Computed values

CrRh2Cu (P4/mmm) by r2SCAN → nearest-neighbour bond length d(Cr–Rh) 2.61 Å, nearest-neighbour bond length d(Rh–Cu) 2.63 Å
Mn2HfF8 (C2/m) by r²SCAN+U → nearest-neighbour bond length d(Hf–F) 1.99 Å, nearest-neighbour bond length d(Mn–F) 2.09 Å